Simulation summary

ScZnGaAl (Pmmm, #47)
functional: r2SCAN+SOC
density of states within about 0.4 eV of the Fermi level: 0.293 states/eV per atom

HfTiMoPd (P4mm, #99)
functional: MS-PBEl
density of states within about 0.4 eV of the Fermi level: 0.686 states/eV per atom

ZrRhP (Pnma, #62)
functional: PBEsol
density of states within about 0.4 eV of the Fermi level: 0.278 states/eV per atom

Mg₂Pd₃Cu₃ (Pmmm, #47), neutral Cu vacancy (next to 4 Cu, 4 Mg and 4 Pd), periodic cell with 32 atoms
functional: BEEF-vdW
density of states within about 0.4 eV of the Fermi level: 0.267 states/eV per atom

FeCo8S8 (Fm-3m), neutral S vacancy (5-fold site), 34-atom cell
functional: PBEsol
density of states within about 0.4 eV of the Fermi level: 0.726 states/eV per atom
spin polarisation near the Fermi level: -6.41 %
largest spin moment on one atom: 0.286 μB

B1 ScSe, In dopant on a Sc site, site fraction 1/16
functional: PBEsol
density of states within about 0.4 eV of the Fermi level: 0.555 states/eV per atom

Ti₆VMoC₄ (R3m, #160), neutral Ti vacancy (site 1 of 2), periodic cell with 24 atoms
functional: HISS
density of states within about 0.4 eV of the Fermi level: 0.397 states/eV per atom

Ag₄CuIn (Cm, #8), neutral In vacancy (12-fold site), periodic cell with 36 atoms
functional: OFR2
density of states within about 0.4 eV of the Fermi level: 0.291 states/eV per atom

Ga₂NAs (R3m, #160), neutral N vacancy, periodic cell with 28 atoms
functional: r2SCAN
remark: doubtful
density of states within about 0.4 eV of the Fermi level: 0.153 states/eV per atom

Y₃Co₂Al₉ (Immm, #71), neutral interstitial C, periodic cell with 28 atoms
functional: TM
density of states within about 0.4 eV of the Fermi level: 0.358 states/eV per atom

Sr₄Ag (Pm3̄m, #221), neutral interstitial H, periodic cell with 35 atoms
functional: r2SCAN
density of states within about 0.4 eV of the Fermi level: 0.953 states/eV per atom

Sc₈AgGa₂ (C2/m, #12), neutral Sc vacancy (13-fold site), periodic cell with 33 atoms
functional: HSE06
remark: doubtful: a label or description may not fit the structure that was computed
density of states within about 0.4 eV of the Fermi level: 0.787 states/eV per atom

Mo₃Al₈ (C2/m, #12), Ti dopant on a Mo site (12-fold site), site fraction 1/9
functional: r2SCAN
density of states within about 0.4 eV of the Fermi level: 0.331 states/eV per atom

CaAg₂Sn (Pmmn, #59), Hf dopant on a Ca site, site fraction 1/8
functional: LDA
density of states within about 0.4 eV of the Fermi level: 0.277 states/eV per atom

Ir₄Rh₆Ni₃Pt (P1, #1)
functional: r2SCAN
density of states within about 0.4 eV of the Fermi level: 1.327 states/eV per atom
energy of mixing from Ir2Rh3Pt2 and Ir2Rh3Ni2 in the C2/m structure: 1.917 meV/atom

Y₃UBi₄ (Pm3̄m, #221)
functional: PBEsol+SOC
density of states within about 0.4 eV of the Fermi level: 0.889 states/eV per atom
largest spin moment on one atom: 2.022 μB
largest orbital moment on one atom, in size: 3.795 μB
energy of mixing from UBi and YBi in the Fm-3m structure: 3.539 meV/atom

Ni3Cu2Ga (Cmmm), neutral Ni vacancy (next to 6 Cu, 2 Ga and 4 Ni), 36-atom cell
functional: r2SCAN+rVV10
density of states within about 0.4 eV of the Fermi level: 0.651 states/eV per atom

Ga7AlN5P3 (P3m1)
functional: vdW-DF2
density of states within about 0.4 eV of the Fermi level: 0.050 states/eV per atom

6H-BaFeO₃, Si dopant on an O site (site 1 of 2), site fraction 1/18
functional: PBEsol
density of states within about 0.4 eV of the Fermi level: 0.438 states/eV per atom
spin polarisation near the Fermi level: -37.03 %
net spin moment of the cell: 17.56 μB
largest spin moment on one atom: 3.038 μB

AgInGa₂ (P4/mmm, #123), neutral Ag-on-In antisite defect, periodic cell with 32 atoms
functional: r2SCAN
density of states within about 0.4 eV of the Fermi level: 0.368 states/eV per atom

BaScB₂O₆ (R3̄, #148), neutral Sc-on-Ba antisite defect, periodic cell with 40 atoms
functional: PBEsol
density of states within about 0.4 eV of the Fermi level: 0.518 states/eV per atom

Ca₄Ag₃Bi₈ (P4̄m2, #115), neutral Ca vacancy (11-fold site), periodic cell with 30 atoms
functional: BEEF-vdW
density of states within about 0.4 eV of the Fermi level: 0.515 states/eV per atom

AuAsTe (P2₁/c, #14)
functional: PBEsol
density of states within about 0.4 eV of the Fermi level: 0.291 states/eV per atom
shear modulus (Hill average): 19.04 GPa
Young's modulus (Hill average): 50.90 GPa
Poisson's ratio (Hill average): 0.337
longitudinal speed of sound in a polycrystal: 2.995 km/s
transverse speed of sound in a polycrystal: 1.486 km/s

MnSn4 (Fmmm), neutral Mn interstitial, 30-atom cell
functional: PBEsol
density of states within about 0.4 eV of the Fermi level: 0.625 states/eV per atom
spin polarisation near the Fermi level: -5.69 %
net spin moment of the cell: 2.939 μB
largest spin moment on one atom: 2.854 μB

La₂Ni₄P₃ (I4̄m2, #119)
functional: PBEsol
density of states within about 0.4 eV of the Fermi level: 0.407 states/eV per atom

Cu₉GaAl₂ (P4/mmm, #123), Pb dopant on an Al site, site fraction 1/8
functional: LDA
density of states within about 0.4 eV of the Fermi level: 0.278 states/eV per atom

Pd9CuBi2 (P4/mmm), Pb substituting for Bi, 1 in 4
functional: r2SCAN+SOC
density of states within about 0.4 eV of the Fermi level: 0.692 states/eV per atom

YMo₂Si₂C (P4/mmm, #123), Ge dopant on a Si site, site fraction 1/16
functional: r2SCAN+SOC
density of states within about 0.4 eV of the Fermi level: 0.490 states/eV per atom

FeNiGa₂ (P4/mmm, #123), Ru dopant on a Fe site, site fraction 1/8
functional: rMS-RPBEl
density of states within about 0.4 eV of the Fermi level: 0.536 states/eV per atom
spin polarisation near the Fermi level: -24.22 %
net spin moment of the cell: 13.54 μB
largest spin moment on one atom: 2.364 μB

CuGa₄AlO₈ (F4̄3m, #216)
functional: HSEsol
density of states within about 0.4 eV of the Fermi level: 0.034 states/eV per atom

Ba₃Al₅ (P6₃/mmc, #194), neutral Al vacancy (10-fold site), periodic cell with 32 atoms
functional: r2SCAN+D3(BJ)
density of states within about 0.4 eV of the Fermi level: 0.452 states/eV per atom

AgCuNiSn (P21/m)
functional: optPBE-vdW
density of states within about 0.4 eV of the Fermi level: 0.384 states/eV per atom